Compound; System; Method; Remark; Result
(111)-oriented silicon in which every top surface atom carries one H atom; etch step (*Si)GeH2Cl + HF(g) → *SiH + GeH2ClF(g) (HF breaking the last Ge-Si back bond), 1.15 nm² cell; transition-state theory on RPBE//r²SCAN+rVV10; r2SCAN+rVV10 missed its lab check on barriers; "log10 reaction rate (s⁻¹ per free site, from gas, 1 Torr, 25 °C) -26.6; log10 reaction rate (s⁻¹ per free site, from gas, 1 Torr, 250 °C) -14.0; log10 reaction rate (s⁻¹ per free site, from gas, 1 Torr, 600 °C) -7.1"
H-covered 4H-SiC(0001̄) with bilayer steps, apart from the reacting sites; "reaction CH3Cl(g) → CH3* + Cl* (dissociative adsorption; CH3 goes to the Si atom and Cl to the C atom) at an atom of a step's edge and the lower terrace's nearest (bare Si and bare C), 2.62 nm² cell"; transition-state theory on HSE06-D3(BJ)//r²SCAN+rVV10; "r2SCAN+rVV10 missed its lab check on barriers; a lower path may exist"; "base-10 logarithm of the per-site rate (s⁻¹, per free site) of barrier crossing from the gas at 1 Torr and 1100 °C 2.0; base-10 logarithm of the per-site rate (s⁻¹, per free site) of barrier crossing from the gas at 1 Torr and 1350 °C 2.1; base-10 logarithm of the per-site rate (s⁻¹, per free site) of barrier crossing from the gas at 1 Torr and 1600 °C 2.2; log10(k/s⁻¹) from the adsorbed state at 1100 °C 9.8; log10(k/s⁻¹) from the adsorbed state at 1350 °C 10.2; log10(k/s⁻¹) from the adsorbed state at 1600 °C 10.6"
H/Si(001)-(2×1), H-covered everywhere but the reaction site; "reaction SiH2Cl2(g) → SiH2Cl* + Cl* (dissociative adsorption; SiH2Cl goes to the Ge atom and Cl to the Si atom) at the two atoms of one dimer (bare Si and bare Ge), 2.36 nm² cell"; transition-state theory on r²SCAN+rVV10; this method missed its lab check on barriers; "base-10 logarithm of the per-site rate (s⁻¹, per free site) of barrier crossing from the gas at 1 Torr and 400 °C 2.8; base-10 logarithm of the per-site rate (s⁻¹, per free site) of barrier crossing from the gas at 1 Torr and 600 °C 2.5; base-10 logarithm of the per-site rate (s⁻¹, per free site) of barrier crossing from the gas at 1 Torr and 800 °C 2.3; base-10 logarithm of the per-site rate (s⁻¹, per free site) of barrier crossing from the gas at 1 Torr and 1000 °C 2.2; log10(k/s⁻¹) from the adsorbed state at 400 °C 10.9; log10(k/s⁻¹) from the adsorbed state at 600 °C 11.1"
hydroxylated (0001) surface of α-Al₂O₃ with a bridging OH density of 15.3 nm⁻²; "reaction O-AlMe(OiPr)* + H2O → O-Al(OH)(OiPr)* + CH4 (co-reactant's ligand exchange; following O-H* + AlMe2(OiPr) → O-AlMe(OiPr)* + CH4; the grafted Al is bonded to one O and one OH of the surface), 1.37 nm² cell"; transition-state theory on r²SCAN+rVV10; this method missed its lab check on barriers; "base-10 logarithm of the per-site rate (s⁻¹, per free site) of barrier crossing from the gas at 1 Torr and 100 °C 3.6; base-10 logarithm of the per-site rate (s⁻¹, per free site) of barrier crossing from the gas at 1 Torr and 200 °C 3.1; base-10 logarithm of the per-site rate (s⁻¹, per free site) of barrier crossing from the gas at 1 Torr and 300 °C 2.9; base-10 logarithm of the per-site rate (s⁻¹, per free site) of barrier crossing from the gas at 1 Torr and 400 °C 2.7; log10(k/s⁻¹) from the adsorbed state at 100 °C 4.1; log10(k/s⁻¹) from the adsorbed state at 200 °C 5.8"
clean copper (111) surface; reaction AlMe3 → AlMe2* + Me* (dissociative adsorption), 0.88 nm² cell; transition-state theory on rev-vdW-DF2//r²SCAN+rVV10; r2SCAN+rVV10 missed its lab check on barriers; "base-10 logarithm of the per-site rate (s⁻¹, per free site) of barrier crossing from the gas at 1 Torr and 400 °C 4.2; log10(k/s⁻¹) from the adsorbed state at 100 °C 10.7; log10(k/s⁻¹) from the adsorbed state at 200 °C 11.1; log10(k/s⁻¹) from the adsorbed state at 300 °C 11.4; log10(k/s⁻¹) from the adsorbed state at 400 °C 11.6"
otherwise hydrogen-covered (0001) face of GaN subjected to +1.5% strain parallel to the surface; "reaction NH3(g) + CH3* → NH2* + CH4(g) (exchange with a surface group; the molecule's H atom bonds to the surface group's C atom, and the rest of the molecule stays on the surface) at a surface Ga atom, H on three top atoms in four, a neighbouring Ga bears H, 1.08 nm² cell"; transition-state theory on RPBE//r²SCAN+rVV10; not checked against measurements; "base-10 logarithm of the per-site rate (s⁻¹, per free site) of barrier crossing from the gas at 1 Torr and 700 °C 0.1; base-10 logarithm of the per-site rate (s⁻¹, per free site) of barrier crossing from the gas at 1 Torr and 900 °C 0.4; base-10 logarithm of the per-site rate (s⁻¹, per free site) of barrier crossing from the gas at 1 Torr and 1100 °C 0.7; log10(k/s⁻¹) from the adsorbed state at 700 °C 6.0; log10(k/s⁻¹) from the adsorbed state at 900 °C 7.2; log10(k/s⁻¹) from the adsorbed state at 1100 °C 8.1"
a-SiO₂, surface OH number density = 4.1 per nm²; etch step (*O)3SiF + HF(g) → (*O)2SiF2 + *OH (HF breaking the Si-O back bond), at a site where one Si atom starts bonded to F at 1.58, O at 1.60, O at 1.61, O at 1.63 Å, 1.45 nm² cell; transition-state theory on ωB97M-V//r²SCAN+rVV10 with a CCSD(T) cluster correction; "r2SCAN+rVV10 missed its lab check on barriers; one patch of a glass that a learned potential made; one site of one small amorphous model; the reference surface relaxed to a lower form; the surface is metastable, as it has a lower form"; "log10 of the rate per empty site in s⁻¹ for gas-phase reactant at 1 Torr crossing the barrier at 25 °C -14.0; log10 of the rate per empty site in s⁻¹ for gas-phase reactant at 1 Torr crossing the barrier at 250 °C -7.0; log10 of the rate per empty site in s⁻¹ for gas-phase reactant at 1 Torr crossing the barrier at 600 °C -3.2; log10(k/s⁻¹) from the adsorbed state at 25 °C -10.5; log10(k/s⁻¹) from the adsorbed state at 250 °C -0.7; log10(k/s⁻¹) from the adsorbed state at 600 °C 4.5"
(111)-oriented germanium in which every top surface atom carries one Cl atom; etch step (*Ge)3GeCl + MeOH(g) → (*Ge)3Ge(OCH3) + HCl(g) (MeOH replacing Cl), 1.25 nm² cell; transition-state theory on RPBE//r²SCAN+rVV10; r2SCAN+rVV10 missed its lab check on barriers; "log10 reaction rate (s⁻¹ per free site, from gas, 1 Torr, 25 °C) -34.4; log10 reaction rate (s⁻¹ per free site, from gas, 1 Torr, 250 °C) -19.5; log10 reaction rate (s⁻¹ per free site, from gas, 1 Torr, 600 °C) -11.4"
β-Si₃N₄(0001) surface with 6.0 NH₂ groups and 6.0 NH groups per nm²; "etch step (*N)2SiF2 + COF2(g) → (*N)SiF3 + *N(COF) (COF2 breaking the Si-N back bond; once the site has reacted with 1 HF; the site also has a dative bond to *NH2), 1.50 nm² cell"; transition-state theory on rev-vdW-DF2//r²SCAN+rVV10; r2SCAN+rVV10 missed its lab check on barriers; "log10 reaction rate (s⁻¹ per free site, from gas, 1 Torr, 25 °C) -12.8; log10 reaction rate (s⁻¹ per free site, from gas, 1 Torr, 250 °C) -7.4; log10 reaction rate (s⁻¹ per free site, from gas, 1 Torr, 600 °C) -4.2; log10(k/s⁻¹) for barrier crossing from the adsorbed state at 25 °C -7.7; log10(k/s⁻¹) for barrier crossing from the adsorbed state at 250 °C 0.2; log10(k/s⁻¹) for barrier crossing from the adsorbed state at 600 °C 4.5"
H/Si(001)-(2×1), H-covered everywhere but the reaction site; "reaction SiHCl3(g) → SiHCl2* + Cl* (dissociative adsorption; SiHCl2 goes to the As atom and Cl to the Si atom) at the two atoms of one dimer (bare Si and bare As), 2.36 nm² cell"; transition-state theory on r²SCAN+rVV10; this method missed its lab check on barriers; "base-10 logarithm of the per-site rate (s⁻¹, per free site) of barrier crossing from the gas at 1 Torr and 400 °C -3.8; base-10 logarithm of the per-site rate (s⁻¹, per free site) of barrier crossing from the gas at 1 Torr and 600 °C -2.5; base-10 logarithm of the per-site rate (s⁻¹, per free site) of barrier crossing from the gas at 1 Torr and 800 °C -1.7; base-10 logarithm of the per-site rate (s⁻¹, per free site) of barrier crossing from the gas at 1 Torr and 1000 °C -1.1; log10(k/s⁻¹) from the adsorbed state at 400 °C 5.1; log10(k/s⁻¹) from the adsorbed state at 600 °C 6.7"
unmodified α-MoO₃(010) surface; ligand transfer O* + MoF6 → O-MoF5* + F*, which hands F to a top Mo atom (originally bonded to 6 O), 1.29 nm² cell; transition-state theory on RPBE//r²SCAN+rVV10; "not checked against measurements; a higher saddle may lie on the way; a lower path may exist; the slab may be too thin"; "log10 of the rate per empty site in s⁻¹ for gas-phase reactant at 1 Torr crossing the barrier at 150 °C -22.3; log10 of the rate per empty site in s⁻¹ for gas-phase reactant at 1 Torr crossing the barrier at 250 °C -17.9; log10 of the rate per empty site in s⁻¹ for gas-phase reactant at 1 Torr crossing the barrier at 350 °C -14.9"
AlN(0001) surface with 3/4 ML OH and 1/4 ML H₂O atop the surface Al atoms; etch step *Al + *OH + HF(g) → *Al-F + H2O(g) (HF turning OH into H2O), 1.00 nm² cell; transition-state theory on HSE06-D3(BJ)//r²SCAN+rVV10; "not checked against measurements; the polar slab has an unscreened field; the surface is metastable, as it has a lower form"; "log10 of the rate per empty site in s⁻¹ for gas-phase reactant at 1 Torr crossing the barrier at 250 °C 3.3; log10 of the rate per empty site in s⁻¹ for gas-phase reactant at 1 Torr crossing the barrier at 600 °C 2.5"
clean (2×2)-reconstructed InAs(111)B surface; reaction H2S(g) → SH* + H* (dissociative adsorption) at two atoms of one trimer (bare As and bare As), 1.92 nm² cell; transition-state theory on RPBE//r²SCAN+rVV10; r2SCAN+rVV10 missed its lab check on barriers; "base-10 logarithm of the per-site rate (s⁻¹, per free site) of barrier crossing from the gas at 1 Torr and 400 °C -9.0; base-10 logarithm of the per-site rate (s⁻¹, per free site) of barrier crossing from the gas at 1 Torr and 550 °C -6.8; base-10 logarithm of the per-site rate (s⁻¹, per free site) of barrier crossing from the gas at 1 Torr and 700 °C -5.2"
In₀.₅Ga₀.₅P(001)-2×2:H; "reaction Zn(CH3)2(g) + H* → ZnCH3* + CH4(g) (exchange with a surface group; the molecule's C atom bonds to the surface group's H atom, and the rest of the molecule stays on the surface) at a surface P atom, one H on each dimer, 1.28 nm² cell"; transition-state theory on RPBE//r²SCAN+rVV10; "not checked against measurements; one random arrangement of the alloy"; "base-10 logarithm of the per-site rate (s⁻¹, per free site) of barrier crossing from the gas at 1 Torr and 400 °C -7.3; base-10 logarithm of the per-site rate (s⁻¹, per free site) of barrier crossing from the gas at 1 Torr and 550 °C -5.5; base-10 logarithm of the per-site rate (s⁻¹, per free site) of barrier crossing from the gas at 1 Torr and 700 °C -4.3"
clean InP(001)-2×4 with mixed dimers; "reaction SiH4(g) → SiH3* + H* (dissociative adsorption; SiH3 goes to the P atom and H to the In atom) at the two atoms of one dimer (bare In and bare P), 2.77 nm² cell"; transition-state theory on r²SCAN+rVV10; this method missed its lab check on barriers; "base-10 logarithm of the per-site rate (s⁻¹, per free site) of barrier crossing from the gas at 1 Torr and 400 °C -1.4; base-10 logarithm of the per-site rate (s⁻¹, per free site) of barrier crossing from the gas at 1 Torr and 550 °C -0.6; base-10 logarithm of the per-site rate (s⁻¹, per free site) of barrier crossing from the gas at 1 Torr and 700 °C 0.0; log10(k/s⁻¹) from the adsorbed state at 400 °C 6.2"
H/Si(001)-(2×1), H-covered everywhere but the reaction site; "reaction Si2H6(g) → SiH3* + SiH3* (dissociative adsorption; SiH3 goes to the P atom and SiH3 to the Si atom) at the two atoms of one dimer (bare Si and bare P), 2.36 nm² cell"; transition-state theory on rev-vdW-DF2//r²SCAN+rVV10; r2SCAN+rVV10 missed its lab check on barriers; "base-10 logarithm of the per-site rate (s⁻¹, per free site) of barrier crossing from the gas at 1 Torr and 400 °C 1.4; base-10 logarithm of the per-site rate (s⁻¹, per free site) of barrier crossing from the gas at 1 Torr and 600 °C 1.8; base-10 logarithm of the per-site rate (s⁻¹, per free site) of barrier crossing from the gas at 1 Torr and 800 °C 2.0; base-10 logarithm of the per-site rate (s⁻¹, per free site) of barrier crossing from the gas at 1 Torr and 1000 °C 2.2; log10(k/s⁻¹) from the adsorbed state at 400 °C 8.9; log10(k/s⁻¹) from the adsorbed state at 600 °C 9.8"